Q: What does r2SCAN+rVV10 give for Li$_{2}$Cr$_{3}$V$_{2}$S$_{8}$ (space group P$\bar{3}$m1, no. 164)?
A: The volume is 17 Å³/atom.

Q: What does PBE give for Ba$_{2}$EuI$_{5}$Br (space group P1, no. 1)?
A: The volume is 55 Å³/atom.

Q: What does r2SCAN+U give for KCo$_{2}$F$_{6}$ (space group Cm, no. 8)?
A: The volume is 14 Å³/atom.

Q: What does r2SCAN+rVV10 give for ReF4 (space group Cmce)?
A: The volume is 12 Å³/atom.

Task: estimate the r2SCAN+rVV10 result for Sr$_{3}$Al$_{2}$P$_{4}$ (space group C2/c, no. 15).
Answer: volume 25 Å³/atom

Task: estimate the r2SCAN result for Mn2Ni12P7 (space group P-6).
Answer: volume 12 Å³/atom

Q: What does r2SCAN give for Tm5Al2Si (space group Cmcm)?
A: The volume is 25 Å³/atom.

Q: What does r2SCAN give for Tl$_{2}$PdF$_{4}$ (space group P4/mmm, no. 123)?
A: The volume is 21 Å³/atom.